First-principles data

Formula & Symmetry & Method & Volume [Å³/atom] \\
\hline
Sr₄Bi₂O & I4/mmm, No. 139 & MACE-MPA-0 (machine-learned potential) & 32.0 \\